HgZnSTe (Pmm2), +1.6% biaxial strain in the (001) plane by PBE (remark: without LO-TO splitting) -> top optical phonon 218 cm⁻¹